Simulation summary

According to HSE06-D3(BJ)//r2SCAN+rVV10, the etch step (*Si)3SiBr + Br2(g) → (*Si)2SiBr2 + *SiBr (Br2 breaking the Si-Si back bond) on Si(111) capped by a monolayer of Br, one on each topmost Si (surface area of 1.15 nm² per cell) (remark: not checked against measurements) has a ΔE_ads before reaction (negative if bound) of -0.25 eV.

At the ωB97M-V//r2SCAN+rVV10 with a CCSD(T) cluster correction level, the etch step (*O)3SiF + HCl(g) → (*O)2SiClF + *OH (HCl breaking the Si-O back bond) on amorphous SiO2 with 4.1 OH per nm² (at a site where one Si atom starts bonded to F at 1.59, O at 1.60, O at 1.63, O at 1.63 Å, 1.45 nm² cell) (remark: not checked against measurements; one patch of a glass that a learned potential made; one site of one small amorphous model; the reference surface relaxed to a lower form; the surface is metastable, as it has a lower form) shows a ΔE_ads before reaction (negative if bound) of -0.36 eV and a ΔE_rxn (separated reactants → product) of -0.44 eV.

At the RPBE//r2SCAN+rVV10 level, the reaction Ge2H6(g) + Cl* → GeH3* + GeH3Cl(g) (exchange with a surface group; the two bonds swap partners) at a surface Ge atom next to Si on chlorine-terminated Si(001)-2×1 surface (A = 2.36 nm² per surface cell) (remark: not checked against measurements) shows an adsorption energy of the reactant before it reacts (negative values mean binding) of 0.15 eV, an E_rxn (separated products vs. separated reactants) of -0.11 eV and a reaction energy excluding product desorption (separated reactants to adsorbed products) of 1.08 eV.